Calculated properties

amorphous In-Zn oxide (In:Zn = 5:1), Zn atom (bonded to 4 O; 2.30 Å from the defect) at two interstitial H from a split H2 (charge 0; as one H on metal and a hydroxyl; the metals nearest to either H are In at 1.8 Å, Zn at 2.3 Å, Zn at 2.4 Å, In at 2.8 Å and In at 2.8 Å)
functional: HSE06 on r2SCAN geometries
remark: such values missed their lab check; a learned potential made the glass
⁶⁷Zn quadrupolar coupling constant C_Q: 23.3 MHz

amorphous In-Zn oxide (In:Zn = 1:5), Zn atom (bonded to 5 O at 2.02 to 2.27 Å), defect-free, quenched sample 5
functional: LAK on r2SCAN geometries
remark: such values missed their lab check; a learned potential made the glass
⁶⁷Zn quadrupolar coupling constant C_Q: -15.0 MHz

a-GaZnO (Ga:Zn = 1:1), Zn atom (bonded to 4 O and 1 H; to 4 O without the defect; 1.79 Å from the defect) at interstitial H (charge -1; as H on metal; nearest metals Zn at 1.6 Å, Zn at 1.8 Å, Ga at 3.1 Å, Ga at 3.1 Å and Zn at 3.3 Å)
functional: r²SCAN
remark: such values missed their lab check; a learned potential made the glass; usually not the lowest form at this charge
⁶⁷Zn quadrupolar coupling constant C_Q: 4.7 MHz
asymmetry parameter of the nuclear quadrupole interaction: 0.60

amorphous 2:3:1 indium-gallium-zinc oxide, Zn atom (bonded to 4 O; 3.66 Å from the defect) at an O vacancy (charge +2; the missing O was bonded to 2 In and 1 Ga; nearest metals In at 1.7 Å, Ga at 2.1 Å, In at 2.5 Å, Ga at 2.8 Å and Zn at 3.0 Å)
functional: LAK on r2SCAN geometries
remark: such values missed their lab check; a learned potential made the glass; includes a lasting rearrangement of the glass
⁶⁷Zn quadrupolar coupling constant C_Q: 7.8 MHz

a-GaZnO (Ga:Zn = 2:1), Zn atom (bonded to 3 O; 3.79 Å from the defect) at interstitial H (charge -1; as H on metal; nearest metals Ga at 1.6 Å, Zn at 2.1 Å, Zn at 2.8 Å, Ga at 2.9 Å and Zn at 3.5 Å)
functional: HSE06 on r2SCAN geometries
remark: such values missed their lab check; a learned potential made the glass; usually not the lowest form at this charge; includes a lasting rearrangement of the glass
⁶⁷Zn quadrupolar coupling constant C_Q: 59.6 MHz

amorphous In-Ga-Zn oxide (In:Ga:Zn = 10:1:1), Zn atom (bonded to 4 O; 3.94 Å from the defect) at interstitial H (charge -1; as a hydroxyl; nearest metals In at 2.4 Å, In at 2.7 Å, In at 2.8 Å, Ga at 2.9 Å and In at 3.4 Å)
functional: HSE06 on r2SCAN geometries
remark: such values missed their lab check; a learned potential made the glass; the structure isn't a minimum in HSE06; it may ionize in a larger cell; metals trap two of the electrons, and in HSE06 such forms are almost never as stable as charge +1; includes a lasting rearrangement of the glass
⁶⁷Zn quadrupolar coupling constant C_Q: 28.8 MHz

a-InZnO (In:Zn = 1:2), Zn atom (bonded to 4 O at 1.92 to 2.07 Å), non-defective cell, melt-quench realization 5
functional: LAK on r2SCAN geometries
remark: such values missed their lab check; a learned potential made the glass
⁶⁷Zn quadrupolar coupling constant C_Q: 21.8 MHz

amorphous 3:2:1 indium-gallium-zinc oxide, Zn atom (with a share of the trapped electrons; neighbours O at 1.97, 1.99 and 2.21 Å; nearest metal Ga at 2.34 Å; 2.04 Å from the defect) at an O vacancy (charge 0; the missing O was bonded to 1 In, 1 Ga and 2 Zn; nearest metals Ga at 1.7 Å, Zn at 2.0 Å, In at 2.4 Å, Zn at 2.5 Å and Ga at 3.2 Å)
functional: LAK on r2SCAN geometries
remark: such values missed their lab check; a learned potential made the glass
⁶⁷Zn quadrupolar coupling constant C_Q: 27.9 MHz
asymmetry parameter of the nuclear quadrupole interaction: 0.56

InGaZnO₄ in a low-density amorphous state at 5.24 g/cm³, Zn atom (bonded to 5 O; 3.82 Å from the defect) at an O vacancy with one H 3.9 Å away (charge -1; as H on metal; the missing O was bonded to 2 In and 1 Ga; the metals nearest to the vacant site are In at 1.6 Å, In at 2.0 Å, In at 2.9 Å, In at 3.5 Å and Ga at 3.5 Å)
functional: r²SCAN
remark: such values missed their lab check; a learned potential made the glass; metals trap two of the electrons, and in HSE06 such forms are almost never as stable as charge +1
⁶⁷Zn quadrupolar coupling constant C_Q: 8.6 MHz
asymmetry parameter of the nuclear quadrupole interaction: 0.22

a-GaZnO (Ga:Zn = 1:5), Zn atom (bonded to 4 O; 3.73 Å from the defect) at an O vacancy holding two H (charge 0; as two H on metals; the missing O was bonded to 4 Zn; nearest metals Zn at 1.6 Å, Zn at 2.1 Å, Zn at 2.1 Å, Zn at 2.7 Å and Zn at 3.5 Å)
functional: r²SCAN
remark: such values missed their lab check; a learned potential made the glass; includes a lasting rearrangement of the glass; the sign means little, as η is near 1
⁶⁷Zn quadrupolar coupling constant C_Q: -23.9 MHz
asymmetry parameter of the nuclear quadrupole interaction: 0.97

amorphous In-Ga-Zn oxide (In:Ga:Zn = 1:3:6), Zn atom (bonded to 4 O; 3.27 Å from the defect) at an O vacancy with one H 3.7 Å away (charge -1; as H on metal; the missing O was bonded to 1 Ga and 3 Zn; the metals nearest to the vacant site are Ga at 1.3 Å, Ga at 1.7 Å, Zn at 2.3 Å, Zn at 3.3 Å and Zn at 3.4 Å)
functional: HSE06 on r2SCAN geometries
remark: such values missed their lab check; a learned potential made the glass; metals trap two of the electrons, and in HSE06 such forms are almost never as stable as charge +1
⁶⁷Zn quadrupolar coupling constant C_Q: -16.5 MHz

a-InZnO (In:Zn = 1:3), Zn atom (bonded to 4 O; 2.83 Å from the defect) at interstitial H (charge -1; as a hydroxyl; nearest metals In at 2.4 Å, In at 2.5 Å, Zn at 2.6 Å, Zn at 2.8 Å and In at 3.0 Å)
functional: LAK on r2SCAN geometries
remark: such values missed their lab check; a learned potential made the glass; it may ionize in a larger cell; metals trap two of the electrons, and in HSE06 such forms are almost never as stable as charge +1
⁶⁷Zn quadrupolar coupling constant C_Q: 29.0 MHz

amorphous In-Zn oxide (In:Zn = 1:1), Zn atom (bonded to 4 O; 3.69 Å from the defect) at an O vacancy (charge +2; the missing O was bonded to 1 In and 2 Zn; nearest metals Zn at 2.1 Å, Zn at 2.1 Å, In at 2.5 Å, In at 3.4 Å and Zn at 3.5 Å)
functional: HSE06 on r2SCAN geometries
remark: such values missed their lab check; a learned potential made the glass
⁶⁷Zn quadrupolar coupling constant C_Q: 24.7 MHz

amorphous In-Ga-Zn oxide (In:Ga:Zn = 1:1:4), Zn atom (neighbours O at 1.94 and 1.95 Å; H at 1.75 Å; nearest metal Zn at 2.67 Å; 1.56 Å from the defect) at an O vacancy holding one H (charge -1; as H on metal; the missing O was bonded to 1 In and 2 Zn; nearest metals Zn at 1.6 Å, Zn at 1.8 Å, In at 1.8 Å, In at 2.8 Å and Zn at 2.8 Å)
functional: r²SCAN
remark: such values missed their lab check; a learned potential made the glass; metals trap two of the electrons, and in HSE06 such forms are almost never as stable as charge +1
⁶⁷Zn quadrupolar coupling constant C_Q: 24.3 MHz
asymmetry parameter of the nuclear quadrupole interaction: 0.43

a-GaZnO (Ga:Zn = 5:1), Zn atom (bonded to 4 O; 3.08 Å from the defect) at interstitial H (charge -1; as a hydroxyl; nearest metals Ga at 2.3 Å, Ga at 2.4 Å, Ga at 2.6 Å, Ga at 2.7 Å and Zn at 3.1 Å)
functional: r²SCAN
remark: such values missed their lab check; a learned potential made the glass; metals trap two of the electrons
⁶⁷Zn quadrupolar coupling constant C_Q: -19.6 MHz
asymmetry parameter of the nuclear quadrupole interaction: 0.69

a-InZnO (In:Zn = 2:1), Zn atom (bonded to 4 O; 3.94 Å from the defect) at an O vacancy with one H 3.8 Å away (charge -1; as H on metal; the missing O was bonded to 3 In and 1 Zn; the metals nearest to the vacant site are Zn at 1.8 Å, In at 1.8 Å, In at 2.2 Å, Zn at 2.9 Å and In at 3.2 Å)
functional: HSE06 on r2SCAN geometries
remark: such values missed their lab check; a learned potential made the glass; it may ionize in a larger cell; metals trap two of the electrons, and in HSE06 such forms are almost never as stable as charge +1
⁶⁷Zn quadrupolar coupling constant C_Q: -15.8 MHz